Calculated properties

| formula | symmetry | system | theory | remark | result | experimental value |
|---|---|---|---|---|---|---|
| C | Fd-3m | Ge on C's site next to Mg on C's site, in its lowest form at each charge | DFT (r2SCAN) | - | ε(1+/0) − E_v 0.16 eV; pressure derivative of the (+1/0) level position above the valence-band maximum -2 meV/GPa; pressure derivative of the (+1/0) level depth below the conduction-band minimum 7 meV/GPa | - |
| monoclinic zirconium(IV) oxide | P2_1/c, monoclinic | C-for-O substitution (C_O), at the O site with 3 Zr neighbors (average distance 2.09 Å), spin moment 1 μB in the +1 charge state and 0 μB in the 0 charge state, with the 0 charge state in a metastable structure | DD-r2SCAN | one charge is never the lowest (negative U) | ε(1+/0) − E_v 3.94 eV; E_c − ε(1+/0) 2.07 eV | - |
| β-Ga2O3 | C2/m | Ca on Ga's site next to a vacancy of O, on the Ga site with 4 O neighbours at a mean 1.84 Å and the O site with 3 Ga neighbours at a mean 1.91 Å, net spin 1 μB at charge +2 and 0 μB at charge +1, in a metastable form at charge +1 | DD-r2SCAN | - | ε(2+/1+) − E_v 1.30 eV; E_c − ε(2+/1+) 4.24 eV | - |
| ferroelectric lithium metaniobate | R3c, rhombohedral | Mn-for-Nb substitution (Mn_Nb) | hybrid DFT (HSE06) | less sure for a partly filled d or f shell; the host's gap is unsure; this method missed its lab check | ε(1-/2-) − E_v 2.79 eV; E_c − ε(1-/2-) 2.34 eV; ε(2-/3-) − E_v 3.35 eV; E_c − ε(2-/3-) 1.78 eV | - |
| ordered Mg0.125Zn0.875Se | F-43m, cubic | As at an interstitial site (As_i), chemically ordered alloy | G₀W₀@r2SCAN + r2SCAN relaxation energies | a lower state may be missing; the guest may have taken a host atom's site; an unsure finite-size correction; the host's gap may be too narrow; not converged with the cell's size; not checked against measurements | ε(3+/1+) − E_v 0.61 eV | - |
| F_S defect in freestanding single-layer 2H-MoS2 at +4% biaxial strain | - | - | r2SCAN+rVV10 + spin-orbit coupling | such values missed their lab check | ε(1+/0) − E_v 0.29 eV; E_c − ε(1+/0) 0.59 eV; absolute (+1/0) transition level (vacuum level = 0) -5.61 eV | - |
| hafnium(IV) oxide | Pca2_1, orthorhombic | Sr–Sr defect pair (Sr_Hf–Sr_Hf), ground-state structure at each charge state q | hybrid DFT (HSE06) | not checked against measurements | ε(0/1-) − E_v 0.93 eV; pressure derivative of the (0/-1) level position above the valence-band maximum 3 meV/GPa; pressure derivative of the (0/-1) level depth below the conduction-band minimum 6 meV/GPa | - |
| aluminium nitride | - | B–Ca defect pair (B_Al–Ca_Al), ground-state structure at each charge state q | DD-r2SCAN | not checked against measurements | ε(0/1-) − E_v 2.12 eV; pressure derivative of the (0/-1) level position above the valence-band maximum -12 meV/GPa; pressure derivative of the (0/-1) level depth below the conduction-band minimum 56 meV/GPa | - |
| HfSiO4 | I41/amd | Sn on Hf's site, net spin 1 μB at charge -1 and 0 μB at charge -2 | DFT (r2SCAN) | one charge is never the lowest (negative U); this method missed its lab check | ε(1-/2-) − E_v 4.34 eV; E_c − ε(1-/2-) 1.65 eV | - |
| indium monophosphide | - | Si–H defect pair (Si_In–H_i), ground-state structure at each charge state q | DD-r2SCAN | the pair may not be bound | ε(2+/0) − E_v 0.73 eV; pressure derivative of the (+2/0) level position above the valence-band maximum -41 meV/GPa; pressure derivative of the (+2/0) level depth below the conduction-band minimum 129 meV/GPa | - |
| 4H-SiC | P63mc | C on Si's site next to a vacancy of Si, on the hexagonal site of Si and the quasi-cubic site of Si, net spin 2 μB at charge -2 and 1 μB at charge -3 | hybrid DFT (HSE06) | the spin is unsure | ε(2-/3-) − E_v 2.76 eV; E_c − ε(2-/3-) 0.38 eV | - |
| ferroelectric LiTaO3 | R3c | Bi on Li's site | r2SCAN with HSE06 band edges | spin-orbit coupling matters here, and is left out; an unsure finite-size correction; the host's gap is unsure | ε(4+/2+) − E_v 1.70 eV; E_c − ε(4+/2+) 3.74 eV | - |
| elemental silicon | - | substitutional Zn (Zn_Si) | hybrid DFT (HSE06) | - | ε(1-/2-) − E_v 0.80 eV; E_c − ε(1-/2-) 0.34 eV | Si (Fd-3m): defect level above the valence band 0.3 eV (for Zn, acceptor, second level), defect level below the conduction band 0.55 eV (for Zn, acceptor, second (upper) level, -/2-) |
| rhombohedral LaAlO3 | R-3c | Ca on La's site next to N on O's site, in its lowest form at each charge | DFT (r2SCAN) | not checked against measurements | ε(3+/2+) − E_v 0.57 eV | - |
| silicon carbodiimide nitride | Aea2, orthorhombic | Co at an interstitial site (Co_i) | r2SCAN with HSE06 band edges | a lower state may be missing; less sure for a partly filled d or f shell; a charge may not be stable; the host's gap may be too narrow | ε(0/1-) − E_v 3.91 eV; E_c − ε(0/1-) 1.87 eV; ε(1-/2-) − E_v 4.04 eV; E_c − ε(1-/2-) 1.73 eV | - |
| α-quartz silicon(IV) oxide | P3_221, trigonal | S–Sn defect pair (S_O–Sn_Si), μ_tot(q = +3) = 1 μB, μ_tot(q = +2) = 0 μB, q = +2 in a metastable atomic configuration | DD-r2SCAN | it has rearranged away from the named sites; one charge is never the lowest (negative U); an unsure charge correction | ε(3+/2+) − E_v 3.30 eV; E_c − ε(3+/2+) 7.28 eV | - |